MnGe(BO3)2 in R-3, no. 148 by r²SCAN+U -> modulus of rigidity 86 GPa, elastic modulus 220 GPa
Nb2B3 in Cmcm, no. 63 by r²SCAN+rVV10 -> modulus of rigidity 225 GPa, elastic modulus 537 GPa
Y9In3N2 in P-3m1, no. 164 by r²SCAN+rVV10 -> modulus of rigidity 45 GPa, elastic modulus 113 GPa
Ni2FeSbO6 in R3, no. 146 by r²SCAN+U -> modulus of rigidity 85 GPa, elastic modulus 222 GPa
Ba5Y8Zn4O21 in I4/m, no. 87 by r²SCAN+rVV10 -> modulus of rigidity 64 GPa, elastic modulus 165 GPa
calcium nitride chloride in R-3m, no. 166 by r²SCAN+rVV10 -> modulus of rigidity 46 GPa, elastic modulus 112 GPa
ZrIr2 in Fd-3m, no. 227 by r2SCAN -> modulus of rigidity 135 GPa, elastic modulus 346 GPa
Nb3Mo7 in C2/m by r2SCAN -> modulus of rigidity 103 GPa, elastic modulus 270 GPa
ordered MgTe0.75Se0.25 in I-42m, no. 121 by r²SCAN+rVV10 -> modulus of rigidity 14 GPa, elastic modulus 38 GPa
Pb6GeO8 in P63mc, no. 186 by r2SCAN -> modulus of rigidity 19 GPa, elastic modulus 46 GPa
LaTi7Ta8C16 in P-1 by PBEsol -> modulus of rigidity 187 GPa, elastic modulus 458 GPa
Rb2LiGaF6 in R-3m, no. 166 by r²SCAN+rVV10 -> modulus of rigidity 29 GPa, elastic modulus 73 GPa
LiBeBO3 in P-1 by r²SCAN+rVV10 -> modulus of rigidity 54 GPa, elastic modulus 138 GPa
Ho2Ta3Ge4 in P21/c, no. 14 by r2SCAN -> modulus of rigidity 95 GPa, elastic modulus 235 GPa
Hf3NiGe3 in C2/m by r2SCAN -> modulus of rigidity 80 GPa, elastic modulus 205 GPa
Ta4Ga2C in Pbam, no. 55 by r2SCAN -> modulus of rigidity 119 GPa, elastic modulus 299 GPa